Computed values

With r2SCAN, we obtain for Mg incorporated on the Hf sublattice complexed with an interstitial Li atom in monoclinic HfO₂ [P2₁/c] (charge -1, atom: O with 1 Li at 2.02 Å, 2 Hf at 2.03 to 2.11 Å and 1 Mg at 2.17 Å, 2.0 Å from the defect) a ground-state q_Bader(O) of -1.36 e and a Δq_Bader(O) relative to the pristine bulk of -0.07 e. With r2SCAN, we obtain for Hf incorporated on the Si sublattice complexed with an interstitial K atom in alpha-quartz SiO₂ [P3₂21] (q = +1) a Bader charge of one O atom 1.0 Å from the defect center of -1.48 e, a Bader charge of one Si atom 2.4 Å from the defect center of 3.22 e, a Bader charge of one O atom 2.7 Å from the defect center of -1.43 e, a Bader charge of one O atom 2.9 Å from the defect center of -1.62 e, a Bader charge of one O atom 3.0 Å from the defect center of -1.63 e and an avg. Bader charge (2 O sites, 3.1 Å from defect center) of -1.62 e. Calculations on Ca incorporated on the Ga sublattice complexed with an interstitial H atom in β-Ga₂O₃ [C2/m] (0 charge state, on the gallium site with 6 oxygen neighbors between 1.94 and 2.07 Å) with r2SCAN yield a Bader charge of one O atom 0.9 Å from the defect center of -1.36 e, a Bader charge on a single Ga atom at 2.4 Å from the defect centre, the lower of 2 distinct values there of 1.90 e, a Ga QTAIM charge (single atom, 2.4 Å from the defect centre, higher-valued of 2 site types there) of 1.99 e, a Bader charge of one O atom 2.5 Å from the defect center of -1.33 e, a Bader charge of one O atom 2.6 Å from the defect center of -1.32 e and a Bader charge of one O atom 2.8 Å from the defect center of -1.31 e. Calculations on an O atom (bonded to N, and to Zr of the surface) of intact adsorbed N2O on ZrO₂(1̄11) (monoclinic, hydroxylated, bridging OH at 4.5 nm⁻²) (surface coverage 0.75 nm⁻²) with r²SCAN on r²SCAN+rVV10 geometries yield a ground-state partial charge on O from Bader analysis of -0.42 e.